Simulation summary

[r2SCAN meta-GGA] BHf5Sn3 (space group P63/mcm): V/N = 20 Å³ per atom
[r2SCAN+rVV10] NbVO5 (space group Pnma): V/N = 16 Å³ per atom